* InGaZnO₄ in the amorphous phase, Zn atom (neighbours O at 1.93, 1.96 and 1.98 Å; H at 1.80 Å; nearest metal Zn at 2.71 Å; 1.8 Å from the defect) at an O vacancy holding one H (charge +1; as H on metal; the missing O was bonded to 1 In, 1 Ga and 2 Zn; nearest metals Zn at 2.1 Å, Ga at 2.1 Å, In at 2.1 Å, Zn at 2.3 Å and Zn at 3.3 Å): r²SCAN (remark: not checked against measurements; a learned potential made the glass; without the cell's charged background, about 0.2 eV higher per unit of positive charge; with the core hole its sign may differ) initial-state Zn 1s core-level binding energy shift relative to the Zn average in the defect-free film 0.44 eV, initial-state chemical shift of the Zn 1s XPS binding energy from the same atom's defect-free value 0.49 eV
* rock-salt TiC (space group Fm-3m), Au on Ti's site: r²SCAN (remark: not checked against measurements) elastic dipole P, with P_ij = P δ_ij (positive for expansion of the host) 5.3 eV
* the aqueous cleavage of the Ga-N bond of Ga(OH)2(H2O)-NHGa(OH)2(H2O) (a cluster model of GaN) by Cl⁻, 3 further explicit waters, etchant at 1 mol/L, a path on which the metal first binds the new group: PBE0-D3(BJ)/SMD//B3LYP-D4 (remark: this method missed its lab check; in ωB97M-V/SMD it lies below a neighboring minimum, so is no barrier from that side; includes the metal's uptake of water; the metal may hold too few waters; forms with a further bridge, which can be much lower, were left out) G_rel of the Ga–Cl bond-forming, H-transfer transition state TS1 (25 °C, zero at separated reactants) -3.5 kJ mol⁻¹
* a-In–Ga–Zn–O with cation ratio In:Ga:Zn = 1:3:2, In atom (bonded to 6 O; 3.07 Å from the defect) at interstitial H (charge -1; as a hydroxyl; nearest metals Zn at 2.4 Å, Zn at 2.5 Å, Ga at 2.5 Å, Zn at 2.8 Å and In at 3.1 Å): r²SCAN (remark: such values missed their lab check, which had only other elements; a learned potential made the glass; metals trap two of the electrons, and in HSE06 such forms are almost never as stable as charge +1; includes a lasting rearrangement of the glass) ¹¹⁵In nuclear quadrupole coupling constant (C_Q) 108 MHz, η (EFG) 0.54
* SiCl₂N(CH₃)₂ adsorbate on the Si termination of hexagonal MoSi₂(101̄1): r²SCAN+rVV10//rev-vdW-DF2 (remark: the same calculation in rev-vdW-DF2 missed its lab check) formation energy referenced to gas-phase CH₄, NH₃, SiH₄, HCl and H₂ -1.53 eV
* free pair of neutral rubidium and ruthenium atoms, lowest electronic state found, unrestricted calculation: scalar-relativistic r²SCAN ⟨S²⟩ at 1.3 Å 0.75, ⟨S²⟩ at 1.4 Å 0.76, ⟨S²⟩ at 1.5 Å 0.75, ⟨S²⟩ at 1.6 Å 0.75, ⟨S²⟩ at 1.8 Å 0.76, ⟨S²⟩ at 2 Å 0.80
* RuCp2 adsorbed on fluorinated monoclinic HfO2(001), with 7.6 bridging F per nm², not dissociated, surface concentration 0.95E14 cm-2: RPBE-D3//r²SCAN+rVV10 (remark: not checked against measurements; one of several forms of this termination; the surface is metastable, as it has a lower form) ΔE_ads (negative means binding) -0.58 eV
* the reaction Al(CH2CHCH2)Cl* → AlCl* + CH2CHCH2* on Al/Ir-terminated IrAl(110): harmonic transition-state theory on RPBE//rev-vdW-DF2 log10 of the forward rate constant in s⁻¹ at 200 °C 8.5, log10 of the forward rate constant in s⁻¹ at 300 °C 9.2, log10 of the forward rate constant in s⁻¹ at 400 °C 9.7, log10 of the site-normalized backward rate constant in s⁻¹ at unit coverages, 300 °C 4.8
* RuCl₄* + Al* → RuCl₃* + AlCl* on Al-terminated RuAl(100): harmonic transition-state theory on optB88-vdW//rev-vdW-DF2 (remark: the same calculation in rev-vdW-DF2 missed its lab check on barriers; the saddle is only one stage's, and another may be higher; DFT didn't follow the whole path) base-10 logarithm of the per-site forward rate constant in s⁻¹ at 200 °C and unit coverages 8.8, base-10 logarithm of the per-site forward rate constant in s⁻¹ at 300 °C and unit coverages 9.4, base-10 logarithm of the per-site forward rate constant in s⁻¹ at 400 °C and unit coverages 9.9
* bixbyite In2O3 (space group Ia-3), Rh on In's site, on the 8a site with 6 O neighbours at a mean 2.18 Å, with the pure elements as reservoirs: HSE (remark: a hybrid suits this metal reservoir poorly; not checked against measurements) defect formation energy with E_F halfway between the VBM and CBM 1.78 eV, favored charge state for the Fermi level at the gap center 1 e, defect formation energy ΔH_D,q (q = +4, E_F = E_V) -0.03 eV, defect formation energy ΔH_D,q (q = +2, E_F = E_V) -0.03 eV, defect formation energy ΔH_D,q (q = +1, E_F = E_V) 0.48 eV, defect formation energy ΔH_D,q (q = 0, E_F = E_V) 1.87 eV
* a-In–Ga–Zn–O with cation ratio In:Ga:Zn = 3:1:1, O atom (bonded to 2 In and 1 Ga; to 3 In and 1 Ga without the defect; 3.34 Å from the defect) at an O vacancy holding one H (charge -1; as H on metal; the missing O was bonded to 2 In and 1 Ga; nearest metals Ga at 1.9 Å, In at 2.2 Å, In at 2.5 Å, In at 3.5 Å and In at 3.7 Å): LAK on r²SCAN geometries (remark: such values missed their lab check; a learned potential made the glass; it may ionize in a larger cell; metals trap two of the electrons, and in HSE06 such forms are almost never as stable as charge +1) ¹⁷O C_Q 4.12 MHz
* zinc-blende ZnTe, substitutional Sb on the Zn site (Sb_Zn): DD-RSH-CAM (remark: a lower state may be missing; a further charge may be stable) minimum stable charge q_min -3 e